compound	space group	theory	formation energy [eV atom⁻¹]
cubic Sr2AuScO6	Fm-3m	r2SCAN	-2.31
monoclinic C4H8ClF2NO2	P21/c	r²SCAN+rVV10	-0.77
tetragonal Ba2Au3Sn4Ge	P-4m2	r2SCAN	-0.58
hexagonal Ta4CuGaC2	P-6m2	r2SCAN	-0.45
orthorhombic CaNiSb	Pnma	r2SCAN	-0.73
Cu3NiBr8	C2/m	r²SCAN+U+rVV10	-0.49
InZr5S8	Cm	r2SCAN	-1.67
monoclinic Y3CTe2	C2/c	r²SCAN+rVV10	-1.21
monoclinic MnPd4Sb	C2/m	r2SCAN	-0.41
triclinic Pu6VO12	P-1	r²SCAN+U	-3.40
HfTi3P4	P3m1	r2SCAN	-1.34
monoclinic Ta3Te4S2	C2/m	r²SCAN+rVV10	-0.68